Crystal & Theory & Remark & Highest phonon wavenumber at q = 0 (without LO–TO splitting) [cm⁻¹] \\
\hline
CsCl-type TiCo & MACE-MPA-0 (machine-learned potential) & without LO-TO splitting & 158 \\